{"compound": "tetragonal V-Au compound VAu4(110) slab", "space_group": "#87", "system": "9.1 Å thick layer", "method": "DFT-PBEsol", "density of electronic states g(E) within roughly 0.2 eV on either side of the Fermi level [states/eV per atom]": 0.893, "spin polarization near EF [%]": 53.90, "maximum spin magnetic moment on a single atom [μ_B]": 1.934}
{"compound": "trigonal GeSiC", "space_group": "#156", "method": "DFT-PBE", "atomic volume [Å³/atom]": 14.3}
{"compound": "rock salt scandium monosulfide(001) slab", "system": "10.3 Å thick layer", "method": "DFT-PBEsol", "surface formation energy [J/m²]": 0.65}
{"compound": "15R-silicon carbide", "system": "nitrogen atom occupying a carbon lattice site (site 2 of 5), 1 out of 20", "method": "DFT-PBEsol", "length of lattice vector a [angstrom]": 3.077, "lattice parameter c [angstrom]": 37.67, "mean distance between the dopant and its 4 nearest neighbours [angstrom]": 1.918, "atomic volume change ΔΩ/Ω0 [%]": -0.507}
{"compound": "hcp Al", "space_group": "P63/mmc", "system": "In substituting for Al, 1 in 48", "method": "DFT-PBEsol", "remark": "doubtful", "density of electronic states g(E) within roughly 0.4 eV on either side of the Fermi level [states/eV per atom]": 0.395}
{"compound": "hexagonal tungsten molybdenum vanadium selenide (WMo2VSe8)", "space_group": "#187", "system": "neutral selenium vacancy defect (site 2 of 4), 36-atom supercell", "method": "PBE+D3(BJ)", "density of electronic states g(E) within roughly 0.4 eV on either side of the Fermi level [states/eV per atom]": 0.215, "spin polarization near EF [%]": -3.26, "total spin magnetic moment of the cell [μ_B]": 0.850, "maximum spin magnetic moment on a single atom [μ_B]": 0.246}
{"compound": "tetragonal cobalt nickel silicide (CoNiSi4)", "space_group": "#123", "system": "(101) surface, 6.2 Å thick layer", "method": "DFT-PBEsol", "remark": "doubtful", "density of electronic states g(E) within roughly 0.2 eV on either side of the Fermi level [states/eV per atom]": 0.234}
{"compound": "trigonal ordered PbBr0.5I1.5", "space_group": "#156", "system": "neutral antisite bromine on the lead sublattice (next to 3 Br and 3 I), 24-site supercell, all Δμ = 0 relative to the elemental phases", "method": "PBE+D3", "remark": "doubtful: it includes the strain energy of another functional's geometry", "E_f [eV]": 2.89}
{"compound": "kotoite-type Mg3B2O6", "system": "neutral magnesium vacancy defect (site 1 of 2), 44-site supercell, all Δμ = 0 relative to the elemental phases", "method": "DFT-PBE", "remark": "doubtful: it includes the strain energy of another functional's geometry", "E_f [eV]": 9.32}
{"compound": "rhombohedral PbSiC2(11-20) slab", "space_group": "#160", "system": "6.8 Å thick layer", "method": "PBE+D3", "EA [eV]": 3.52}
{"compound": "orthorhombic niobium molybdenum nitride (NbMoN2)", "space_group": "#25", "system": "neutral nitrogen vacancy defect (next to 2 Mo and 4 Nb), 32-site supercell, all Δμ = 0 relative to the elemental phases", "method": "SevenNet-0 (machine-learned potential)", "E_f [eV]": 1.99}
{"compound": "baddeleyite (zirconium oxide)", "system": "(001) surface, 7.8 Å thick layer", "method": "DFT-PBEsol", "valence band maximum below the vacuum level [eV]": 7.17}
{"compound": "cubic cesium chloride(110) slab", "space_group": "#221", "system": "11.2 Å thick layer", "method": "DFT-PBE", "EA [eV]": 0.89}
{"compound": "CsCl-type WTa(110) slab", "system": "11.5 Å thick layer", "method": "DFT-PBE", "work function φ [eV]": 4.75}
{"compound": "tetragonal iron", "space_group": "#139", "system": "neutral interstitial oxygen, 32-atom supercell", "method": "DFT-PBE", "density of electronic states g(E) within roughly 0.4 eV on either side of the Fermi level [states/eV per atom]": 1.276, "spin polarization near EF [%]": 3.31, "total spin magnetic moment of the cell [μ_B]": 3.998, "maximum spin magnetic moment on a single atom [μ_B]": 1.754}
{"compound": "WZ aluminum arsenide(10-10) slab", "system": "14.0 Å thick layer", "method": "DFT-PBE", "surface formation energy [J/m²]": 0.62}
{"compound": "rock-salt PbSe", "space_group": "Fm-3m", "system": "(110) surface, 13.1 Å film", "method": "DFT (LDA)", "⟨dNN⟩ [angstrom]": 2.856, "slab thickness d between the centres of the outermost atoms [angstrom]": 10.55, "shortest interatomic contact [angstrom]": 2.837}
{"compound": "GaS", "space_group": "R-3m", "system": "sheet, 1 layer", "method": "PBE+D3(BJ)", "ΔHf [eV atom⁻¹]": -0.68}
{"compound": "TiO2(B)", "space_group": "C2/m", "system": "(100) surface, 5.8 Å film", "measured": "TiO2 (rutile, P42/mnm): mean surface energy = 2.2 J/m² (anhydrous surface)", "method": "revPBE", "remark": "doubtful: it includes the strain energy of another functional's geometry", "surface formation energy [J/m²]": 0.17}
{"compound": "triclinic SnGeSi2O8", "space_group": "#1", "method": "DFT-PBE", "ΔHf [eV atom⁻¹]": -2.06}
{"compound": "Zr4NiPd3Sn4", "space_group": "P-43m", "method": "DFT-r2SCAN", "hole conductivity effective mass (directional harmonic mean) [m_e]": 0.509, "G_Hill [GPa]": 65.78, "isotropic Young's modulus in the Voigt–Reuss–Hill (VRH) scheme [GPa]": 168.8, "frequency of the highest optical mode at Γ in the computed cell [cm-1]": 216.7, "energy of mixing ΔE_mix (reference states: ZrNiSn and ZrPdSn, both in space group F-43m) [meV per atom]": 6.915, "Voigt-Reuss-Hill Poisson ratio ν_VRH": 0.283}
{"compound": "trigonal cadmium zinc sulfide (Cd2ZnS3)", "space_group": "#156", "system": "phosphorus atom occupying a sulfur lattice site (site 6 of 6), doped with 5.56% phosphorus", "method": "DFT-PBE", "length of lattice vector a [angstrom]": 4.051, "lattice parameter c [angstrom]": 20.20, "mean distance between the dopant and its 4 nearest neighbours [angstrom]": 2.507, "atomic volume change ΔΩ/Ω0 [%]": -0.045}
{"compound": "monoclinic tin platinum selenide (Sn3PtSe8)", "space_group": "#10", "system": "antimony atom occupying a tin lattice site (site 3 of 3), 1 out of 6", "method": "DFT (LDA)", "theoretical energy gap between occupied and unoccupied states [eV]": 0.000}
{"compound": "Sr2ZrTiO6", "space_group": "I4/m", "system": "neutral Zr vacancy, 40-atom cell", "method": "DFT-r2SCAN", "mean outward relaxation of the nearest neighbours around the defect [angstrom]": 0.033, "largest host-atom relaxation distance [angstrom]": 0.551}
{"compound": "Janus PtSSe", "space_group": "P3m1", "system": "sheet, 2 layers", "method": "rev-vdW-DF2", "energy of cleavage [J/m²]": 0.47}
{"compound": "MgPd5P", "space_group": "P4/mmm", "method": "DFT-r2SCAN", "remark": "doubtful", "density of electronic states g(E) within roughly 0.4 eV on either side of the Fermi level [states/eV per atom]": 0.298}
{"compound": "polar orthorhombic hafnium dioxide(100) slab", "space_group": "#29", "system": "5.2 Å thick layer", "measured": "HfO2 (phase not stated): electron affinity = 2.7 eV", "method": "DFT-PBE", "EA [eV]": 3.41}
{"compound": "epsilon-SnCu3(100) slab", "space_group": "#59", "system": "8.5 Å thick layer", "method": "DFT-PBE", "density of electronic states g(E) within roughly 0.2 eV on either side of the Fermi level [states/eV per atom]": 0.312}
{"compound": "trigonal GaInNAs", "space_group": "#156", "system": "sulfur atom occupying an arsenic lattice site, doped with 25% sulfur", "method": "SCAN", "density of electronic states g(E) within roughly 0.4 eV on either side of the Fermi level [states/eV per atom]": 0.215}
{"compound": "orthorhombic ordered Mg0.25Cd0.75O(010) slab", "space_group": "#38", "system": "13.0 Å thick layer", "method": "DFT-PBEsol", "remark": "doubtful: the cells may differ in a second way, such as a distortion that only some of them made, so their differences needn't come from the stated change", "valence band maximum below the vacuum level [eV]": 5.57}
{"compound": "monoclinic NbTaAsP", "space_group": "#8", "method": "DFT-PBEsol", "theoretical energy gap between occupied and unoccupied states [eV]": 0.000}
{"compound": "In2AlP2As", "space_group": "Cm", "method": "DFT-PBEsol", "ΔHf [eV atom⁻¹]": -0.30}